Computed values

When an O atom (bonded to 2 In and 2 Zn; 3.80 Å from the defect) at interstitial H (charge +1; as a hydroxyl; nearest metals Ga at 2.3 Å, Zn at 2.6 Å, In at 2.8 Å, In at 2.9 Å and In at 3.0 Å) in amorphous InGaZnO4 is calculated with DFT (r2SCAN) (remark: such values missed their lab check; a learned potential made the glass; includes a lasting rearrangement of the glass), the ¹⁷O quadrupolar coupling constant C_Q is -3.24 MHz and the electric field gradient asymmetry parameter is 0.24.